Calculated properties

Compound, Symmetry, System, Method, Remark, Result
BaZnPF, P4/nmm, F vacancy, DD-RSH-CAM, -, (1+/0) thermodynamic transition level above the valence band edge 1.73 eV; (1+/0) thermodynamic transition level below the conduction band edge 0.01 eV
Cd₄TeSe₃, "P4̄3m, #215", In incorporated on the Cd sublattice (In_Cd), r²SCAN+rVV10 with HSE06 band edges, further charges may be stable, (1+/0) thermodynamic transition level above the valence band edge 1.39 eV; (1+/0) thermodynamic transition level below the conduction band edge 0.01 eV
zinc sulfate, "Pnma, #62", Li incorporated on the Zn sublattice (Li_Zn), DD-RSH-CAM, "further charges may be stable; By its imaginary polar vibration the perfect crystal would distort at 0 K, and these numbers are for the undistorted form", (0/1−) thermodynamic transition level above the valence band edge 2.20 eV; (0/1−) thermodynamic transition level below the conduction band edge 6.69 eV
Ba2InGaO5, Imma, Ga vacancy, r²SCAN with HSE06 band edges, -, (1+/0) thermodynamic transition level above the valence band edge 0.41 eV; (1+/0) thermodynamic transition level below the conduction band edge 2.50 eV; (2−/3−) thermodynamic transition level above the valence band edge 1.54 eV; (2−/3−) thermodynamic transition level below the conduction band edge 1.36 eV
Mg₂PN₃, "Cmc2₁, #36", Cu incorporated on the Mg sublattice (Cu_Mg), HSE06, -, (0/1−) thermodynamic transition level above the valence band edge 1.66 eV; (0/1−) thermodynamic transition level below the conduction band edge 3.41 eV
black P, Cmce, C on P's site, r²SCAN+rVV10 with HSE06 band edges, -, (0/1−) thermodynamic transition level above the valence band edge 0.02 eV; (0/1−) thermodynamic transition level below the conduction band edge 0.38 eV
WMoSe₄, "P6̄m2, #187", vacant Mo site (Va_Mo), r²SCAN+rVV10 with HSE06 band edges, -, (1+/0) thermodynamic transition level above the valence band edge 0.04 eV; (1+/0) thermodynamic transition level below the conduction band edge 1.38 eV; (0/1−) thermodynamic transition level above the valence band edge 0.41 eV; (0/1−) thermodynamic transition level below the conduction band edge 1.01 eV; (1−/2−) thermodynamic transition level above the valence band edge 1.00 eV; (1−/2−) thermodynamic transition level below the conduction band edge 0.42 eV
Na₃BP₂, "P2₁/c, #14", H in an interstitial position (Hᵢ), HSE06, -, (1+/1−) thermodynamic transition level above the valence band edge 1.01 eV; (1+/1−) thermodynamic transition level below the conduction band edge 1.60 eV